Computed values

Task: estimate the GGA-PBEsol result for cubic In₄Sb₃Bi (P4̄3m, #215) ((001) in-plane biaxial strain of +4.5%).
Answer: min. optical phonon freq. at Γ (imag. as negative) 31.15 cm^-1

Q: What does HSE give for Mg3VO4 (P2/c) (-2.4% biaxial strain in the (100) plane)?
A: The d_max from Mg to its first coordination shell is 2.103 Å and the strain along the (100) plane normal is 1.230 %.